Computed values

[Meep, on r2SCAN+rVV10] SnZnCu2Te3Se [Cm]: wire grid polariser extinction ratio (ER) at 365 nm = 23.8 dB, WGP transmittance T at λ = 365 nm = 68 %